Task: estimate the DFT-LDA result for Sn5SSe4 in C2/m (at 6 GPa).
Answer: R at 589 nm 67.64 %, real part of the complex refractive index at 589 nm 4.588, extinction coefficient at 589 nm 5.048, real part of the complex refractive index at 193 nm 1.071 and extinction coefficient at 193 nm 1.822